| Compound | Space group | Method | Result |
|---|---|---|---|
| Ga₂Rh₅Ca₂Si | #127 | r2SCAN | plasma frequency ωp 2.68 eV; vF,rms 4.12 ×10⁵ m/s; ρλ 30.9 ×10⁻¹⁶ Ω m²; smallest intraband plasma frequency 2.48 eV; highest plasma frequency ωp in any direction 2.78 eV; resistivity–mean free path product along the best axis 29.2 ×10⁻¹⁶ Ω m² |
| Zr₃BaO₄F₆ | #225 | r2SCAN | enthalpy of formation -4.00 eV per atom |
| AgSr₂As₂ | #12 | r²SCAN+rVV10 | abs. cross section per particle volume (small sphere in water, 400–700 nm) 10 μm²/μm³; abs. cross section per particle volume (small sphere in water, 700–1350 nm) 1.6 μm²/μm³ |
| ordered Hf₂CoAs₀.₅P₀.₅ | #6 | r2SCAN | As 4p electron count per atom (filled states) 3.8; As 4p-band center vs. EF (occupied states) -4.41 eV; P 3p electron count per atom (filled states) 3.8; P 3p-band center vs. EF (occupied states) -4.53 eV |
| Sr5Ca3Te8 | R-3m | r²SCAN+rVV10 | K0 38 GPa |
| kurgantaite SrCaB₅O₉Cl·H₂O | - | HSE06 | computed lowest direct bandgap 7.31 eV; computed fundamental gap including spin–orbit effects 7.15 eV |
| Ir₂CrTi₃ | #65 | r2SCAN | unscreened Drude plasma energy 3.01 eV; lowest of the three principal unscreened plasma energies 2.79 eV; lowest bulk plasmon energy 12.46 eV; absorptance averaged over the solar spectrum in the opaque limit 40 %; daylight transmittance of a 10 nm film 11 %; hyperbolic window width 0.00 eV |
| Rb2C2O4 | Pbam | r2SCAN | average atomic basin volume of rubidium from Bader analysis 24.8 Å3; average atomic basin volume of carbon from Bader analysis 5.5 Å3; average atomic basin volume of oxygen from Bader analysis 16.9 Å3 |
| Mn₂TlSbCl₈ | #12 | r²SCAN+U+rVV10 | energy above the ground-state hull 136 meV atom⁻¹; density 3.55 g cm⁻³; ΔHf (incl. SOC) -1.208 eV per atom |
| IrSr₂BaO₆ | #14 | r²SCAN shifted to the HSE06 gap | long-wavelength refractive index 2.25; ε_inf 5.05; real refractive index (589 nm) 2.56; birefringence in the long-wavelength limit 0.076; birefringence value (Δn) at λ = 589 nm 0.214; direct optical absorption onset E_onset at 1 μm⁻¹ 2.33 eV |
| LaHSe | #194 | r2SCAN | r2SCAN band gap without spin-orbit coupling 2.53 eV |
| YSc2Ni2 | P4/mbm | r2SCAN | unscreened Drude plasma energy 2.62 eV; lowest of the three principal unscreened plasma energies 2.20 eV; lowest bulk plasmon energy 12.32 eV; localized surface plasmon resonance quality factor −ε1/ε2 at 633 nm 0.27; absorptance averaged over the solar spectrum in the opaque limit 40 %; daylight transmittance of a 10 nm film 25 % |
| Mg₂Te₃ | #15 | r²SCAN+rVV10 | computed lowest direct bandgap 1.85 eV; computed fundamental gap including spin–orbit effects 1.55 eV |
| ordered Cs₀.₂₅Rb₀.₂₅Na₀.₅Br | #10 | r²SCAN+rVV10 | nearest-neighbour bond length d(Na–Br) 3.00 angstrom; nearest-neighbour bond length d(Rb–Br) 3.42 angstrom; nearest-neighbour bond length d(Cs–Br) 3.48 angstrom |
| VIn₂ScO₆ | #146 | r²SCAN+U | size of the V NMR quadrupolar coupling CQ 10.7 MHz; highest NQR transition frequency for V 2.29 MHz |
| NpCsO₄ | #123 | r²SCAN+SOC | magnitude of the valence-band spin splitting 0.00 meV; valence-band spin-splitting coefficient α 0.00 eV Å; conduction-band spin splitting Δc 0.00 meV; conduction-band spin-splitting coefficient α 0.00 eV Å |